{"formula": "α-cristobalite SiO2(101) with a single-silanol density of 4.9 nm⁻²", "case": "band of the Si-O stretch of OH bonded to Si (mixed with the bend of OH bonded to Si; motion of the slab's own bonds; the lower in wavenumber of 2 such; 3 modes per cell) at the reacting site before the step Al-O-H* + HfCl4 → Al-O-HfCl3* + HCl (earlier: AlMe3 monomer binds at O-H and loses Me as CH4, then H2O replaces the grafted group's Me with OH, releasing CH4 (twice)), A_cell = 1.6 nm²", "xc": "r²SCAN+rVV10", "mean bond length ⟨r⟩ of the stretching bonds [angstrom]": 1.631, "Cartesian force constant of the bonded pair projected onto the bond axis [eV/Å²]": 26.1, "portion of the band attributable to the stated motion [%]": 61}